First-principles data

(011̄)-oriented triclinic CuC₂NH₂Br surface [P1̄], H-terminated, with Br beneath, from the bulk band edges by r²SCAN+rVV10 => electron affinity 3.66 eV
cubic InCe₃ [Pm3̄m], dilute Mn impurity by r²SCAN (remark: it replaces In; with a chemical potential of -1.36 eV for the replaced atom) => heat of solution with respect to the pure elemental solute 0.45 eV
(110)-oriented rock-salt NaCl surface, NaCl-terminated, with NaCl beneath by r²SCAN => occupied surface-state energy relative to the VBM 0.50 eV, unoccupied surface-state position below the conduction band edge 0.26 eV, average surface stress (fxx + fyy)/2 (positive in tension) 0.3 N/m
(001)-oriented monoclinic Y₂Ba₂O₅ surface [C2/m], terminated by half a plane of O, with Ba beneath by r²SCAN => surface energy 0.68 J/m^2
CaLu₁.₇₅Al₀.₂₅O₄ [Pnma], disordered solid solution by r²SCAN => average Lu–O nearest-neighbor distance 2.23 angstrom, average Al–O nearest-neighbor distance 2.05 angstrom
(110)-oriented cubic Ti₂C surface, terminated by half a plane of Ti₂C, with Ti₂C and Ti₂C beneath by r²SCAN => workfunction 3.79 eV
Mg2C3 [Pnnm], (001) surface, ending in Mg2C3 over Mg2C3 by r²SCAN => surface energy 1.15 J/m^2
CdZnS2 [Pna21], self-trapped electron by r²SCAN (remark: no self-trapped carrier was found) => stabilisation energy of the self-trapped state 0.00 eV
tetragonal ZnCdHg₂S₄ [I4̄2m], point defect La(Hg), growth conditions most conducive to defect formation by r²SCAN with HSE06 band edges => formation energy (EF = Eg/2) 0.88 eV
ZrGeO4 [I41/a], Zr vacancy, in the growth that favours it most by r²SCAN with HSE06 band edges (remark: further charges may be stable) => formation energy in the -4 charge state with the Fermi level at the valence band maximum 15.55 eV
(110)-oriented tetragonal TiZrSr₂O₆ surface [I4/m], Sr₂O₂-terminated, with O beneath and, on the other side, O-terminated, with ZrTiO₂ beneath by r²SCAN => averaged surface energy E_surf 1.22 J/m^2, occupied surface-state energy relative to the VBM 0.93 eV, mean tensile surface stress averaged over in-plane directions 1.4 N/m
InGeS3 [P-31m], Cl on S's site, in the growth that favours it most by r²SCAN+rVV10 with HSE06 band edges (remark: further charges may be stable) => formation energy (EF = Eg/2) 0.54 eV
(110)-oriented A15 V₃Sb surface, V-terminated, with V and V beneath by r²SCAN => workfunction 3.74 eV
zinc-blende AlAs, interstitial manganese (Mnᵢ) diffusion, charge state +2, unpaired electrons: 5 by r²SCAN => 3D migration barrier 0.90 eV
(12̄0)-oriented triclinic Nb₂Li₆O₇ surface [P1̄], Li-terminated, with Li₄Nb₂O₇ beneath by r²SCAN => average surface stress (fxx + fyy)/2 (positive in tension) 1.3 N/m
CaZrGeO5 [P-1], N on O's site, site 2i at 0.31 0.89 0.63, in the growth that favours it most by r²SCAN with HSE06 band edges (remark: further charges may be stable) => formation energy (EF = Eg/2) 2.54 eV
(010)-oriented orthorhombic BeZnTe₂ surface [Pmn2₁], Te-terminated, with Zn beneath, from the bulk band edges by r²SCAN+rVV10 => VBM depth below vacuum 5.14 eV
cubic BN [F4̄3m], point defect C(B) by r²SCAN => metastable (1+/0) defect level above the top of the valence band 4.53 eV, metastable (0/1-) defect level above the top of the valence band 4.52 eV
zinc-blende Si₀.₅Ge₀.₅ [F4̄3m], Fᵢ-Sb(Si) complex, ordered alloy structure by HSE (remark: F_i can rearrange into a lower defect) => binding energy Eb (energy released on pairing) for (Sb(Si)–Fᵢ)⁰ from Sb(Si)¹⁺ + Fᵢ¹⁻ 0.39 eV
AgTaS3 [Cmcm], Ag on Ta's site, in the growth that favours it most by r²SCAN with HSE06 band edges (remark: further charges may be stable) => formation energy in the 0 charge state with the Fermi level at the valence band maximum 3.18 eV, formation energy in the -1 charge state with the Fermi level at the valence band maximum 3.20 eV, formation energy in the -2 charge state with the Fermi level at the valence band maximum 3.29 eV, formation energy in the -3 charge state with the Fermi level at the valence band maximum 4.53 eV
cubic Y₂O₃, Hf(Y)-F(O) complex by r²SCAN => (2+/0) defect level above the top of the valence band 3.90 eV, (0/1-) defect level above the top of the valence band 4.61 eV, (1-/2-) defect level above the top of the valence band 4.74 eV
Gd₀.₁₂₅Ca₀.₈₇₅TiO₃ [Pnma], disordered solid solution by r²SCAN+U => enthalpy of mixing -3.9 meV/atom, Ω (regular solution model) -0.180 eV per shared site, net spin magnetic moment per atom 0.15 Bohr magnetons per atom, mass density 4.45 g/cc, departure of the cell volume from Vegard's law (positive if larger) -0.2 %
(0001)-oriented hexagonal elpasolite AlNaCs₂F₆ surface [R3̄m], terminated by half a plane of Na, with Cs beneath, from the bulk band edges by r²SCAN => VBM depth below vacuum 6.57 eV
monoclinic YLiKF₅ [P2₁/c], point defect V(F), Wyckoff site 4e at 0.04, 0.51, 0.82, growth conditions giving the lowest defect formation energy by r²SCAN with HSE06 band edges => formation energy (EF = Eg/2) -1.78 eV